Computed values

YAgSTe (space group Pmm2), +2% biaxial strain in the (001) plane
functional: r2SCAN meta-GGA
average volume per atom: 26.5 Å^3/atom